Computed values

Within PET-OMat-S (machine-learned potential), TiNbCo$_{5}$Al [#25] is found to have a Hill shear modulus of 92.04 GPa, a Young's modulus E in the Hill approximation of 237.3 GPa, a Poisson's ratio (Voigt–Reuss–Hill average) of 0.289, a longitudinal acoustic velocity (polycrystalline average) of 6.297 km/s, a transverse wave speed c$_{T}$ in a polycrystalline solid of 3.431 km/s and a Debye temperature from elastic constants of 493.9 K. Within MACE-MPA-0 (machine-learned potential), Mg$_{7}$Tl [#187] is found to have a Hill shear modulus of 15.70 GPa, a Young's modulus E in the Hill approximation of 40.93 GPa, a C$_{11}$ of 55.20 GPa, a C$_{12}$ of 25.28 GPa, a C$_{13}$ of 22.39 GPa and a C$_{33}$ of 61.30 GPa. MgLa$_{2}$Co$_{2}$ [#65] was studied in SevenNet-l3i5 (machine-learned potential), where its Hill shear modulus equals 9.10 GPa, its Young's modulus E in the Hill approximation equals 25.56 GPa, its Poisson's ratio (Voigt–Reuss–Hill average) equals 0.404, its longitudinal acoustic velocity (polycrystalline average) equals 3.087 km/s, its transverse wave speed c$_{T}$ in a polycrystalline solid equals 1.241 km/s and its Debye temperature from elastic constants equals 145.9 K. Within PET-OMat-S (machine-learned potential), ZnGa$_{2}$GeN$_{4}$ [#121] is found to have a Hill shear modulus of 101.5 GPa, a Young's modulus E in the Hill approximation of 252.0 GPa, a C$_{11}$ of 247.1 GPa, a C$_{12}$ of 118.7 GPa, a C$_{13}$ of 122.2 GPa and a C$_{33}$ of 244.6 GPa. Rb$_{6}$H$_{4}$ClF [#12] was studied in PET-MAD-S 1.6 (machine-learned potential), where its Hill shear modulus equals 9.14 GPa, its Young's modulus E in the Hill approximation equals 22.59 GPa, its Poisson's ratio (Voigt–Reuss–Hill average) equals 0.235, its longitudinal acoustic velocity (polycrystalline average) equals 3.027 km/s, its transverse wave speed c$_{T}$ in a polycrystalline solid equals 1.782 km/s and its Debye temperature from elastic constants equals 194.9 K. Ni4In3 [I4/mmm] was studied in MACE-MPA-0 (machine-learned potential) (remark: doubtful: it relaxed to a cell whose proportions differ from the given one's by over 8%), where its Hill shear modulus equals 18.89 GPa, its Young's modulus E in the Hill approximation equals 53.28 GPa, its C$_{11}$ equals 108.2 GPa, its C$_{12}$ equals 101.8 GPa, its C$_{13}$ equals 91.53 GPa and its C$_{33}$ equals 106.0 GPa. Rb$_{2}$SeCl$_{4}$Br$_{2}$ [#139] was studied in PET-OMat-S+D3(BJ) (machine-learned potential), where its Hill shear modulus equals 8.04 GPa, its Young's modulus E in the Hill approximation equals 20.27 GPa, its C$_{11}$ equals 25.18 GPa, its C$_{12}$ equals 6.63 GPa, its C$_{13}$ equals 10.74 GPa and its C$_{33}$ equals 20.54 GPa. Within MACE-MPA-0 (machine-learned potential), Co$_{7}$Pb [#139] is found to have a Hill shear modulus of 63.78 GPa, a Young's modulus E in the Hill approximation of 170.2 GPa, a C$_{11}$ of 253.9 GPa, a C$_{12}$ of 122.8 GPa, a C$_{13}$ of 149.0 GPa and a C$_{33}$ of 199.4 GPa. NiAs-type PtSn was studied in PET-OMat-S (machine-learned potential), where its Hill shear modulus equals 38.92 GPa, its Young's modulus E in the Hill approximation equals 105.5 GPa, its C$_{11}$ equals 150.0 GPa, its C$_{12}$ equals 106.8 GPa, its C$_{13}$ equals 84.11 GPa and its C$_{33}$ equals 255.7 GPa. Within MACE-MPA-0 (machine-learned potential), Co$_{4}$Pd$_{3}$Ru [#71] is found to have a Hill shear modulus of 87.18 GPa, a Young's modulus E in the Hill approximation of 226.7 GPa, a Poisson's ratio (Voigt–Reuss–Hill average) of 0.300, a longitudinal acoustic velocity (polycrystalline average) of 5.435 km/s, a transverse wave speed c$_{T}$ in a polycrystalline solid of 2.904 km/s and a Debye temperature from elastic constants of 408.9 K. Within GFN1-xTB (tight binding), Ga$_{2}$Al$_{3}$PAs$_{4}$ [#44] is found to have a Hill shear modulus of 30.67 GPa, a Young's modulus E in the Hill approximation of 79.34 GPa, a Poisson's ratio (Voigt–Reuss–Hill average) of 0.293, a hardness (Vickers, empirical estimate) of 4.631 GPa, a longitudinal acoustic velocity (polycrystalline average) of 5.061 km/s and a transverse wave speed c$_{T}$ in a polycrystalline solid of 2.737 km/s. Ba$_{4}$Al$_{6}$O$_{12}$S [#217] was studied in MACE-MPA-0 (machine-learned potential), where its Hill shear modulus equals 34.11 GPa, its Young's modulus E in the Hill approximation equals 87.85 GPa, its C$_{11}$ equals 102.8 GPa, its C$_{12}$ equals 52.07 GPa, its C$_{44}$ equals 41.56 GPa and its Poisson's ratio (Voigt–Reuss–Hill average) equals 0.288.